amorphous indium gallium zinc oxide with an atomic ratio of In:Ga:Zn = 2:3:1, Zn atom (bonded to 4 O; 3.99 Å from the defect) at interstitial H (charge +1; as a hydroxyl; nearest metals In at 2.7 Å, In at 2.8 Å, In at 2.9 Å, In at 2.9 Å and In at 3.0 Å) by HSE06 on r²SCAN geometries (remark: such values missed their lab check; a learned potential made the glass) => quadrupole coupling C_Q of ⁶⁷Zn 29.4 MHz
amorphous indium gallium zinc oxide with an atomic ratio of In:Ga:Zn = 1:1:4, O atom (bonded to 4 Zn; 3.48 Å from the defect) at an O vacancy (charge 0; the missing O was bonded to 1 Ga and 2 Zn; nearest metals Zn at 1.5 Å, Ga at 1.6 Å, Zn at 1.8 Å, Zn at 3.4 Å and In at 3.6 Å) by LAK on r²SCAN geometries (remark: such values missed their lab check; a learned potential made the glass; the sign means little, as η is near 1) => quadrupole coupling C_Q of ¹⁷O -2.40 MHz
OH-terminated amorphous SiO₂ (4.1 OH nm⁻²), reaction [C7H17NO2Si]H* + Hf(NMe2)4 → [C7H17NO2Si]Hf(NMe2)3* + HNMe2 (Hf(NMe2)4 = tetrakis(dimethylamido)hafnium) at a full inhibitor layer of (3-aminopropyl)triethoxysilane (bound by APTES + H* → SiC7H18NO2* + C2H6O; 1.4 per nm²), less one molecule per cell,, in-plane cell area 1.45 nm², pressure of the gas 10 Pa by transition-state theory on HSE06-D3(BJ)//r²SCAN+rVV10 (remark: not checked against measurements; one patch of a glass that a learned potential made; other bonds change too; the slab has a lower form; with estimated vibrations) => log10 of the net rate per site in s⁻¹, ignoring competing reactions (150 °C) -2.9, log10 of the net rate per site in s⁻¹, ignoring competing reactions (250 °C) -3.4, log10 of the net rate per site in s⁻¹, ignoring competing reactions (350 °C) -3.7
bare Mo(110) slab, MoOCl4 adsorbed on a full inhibitor layer of butanal (bound by butanal → C4H7O* + ½ H2; 5.9 per nm²), in-plane cell area 1.54 nm², pressure of the gas 10 Pa by transition-state theory on optB88-vdW//r²SCAN+rVV10 (remark: not checked against measurements; each molecule is taken to wait as the bound ion; the adsorbed precursor is ionized, so this holds only at about one per cell; with estimated vibrations) => log10 of the equilibrium fractional coverage by the intact molecule, ignoring reactions (400 °C) -0.1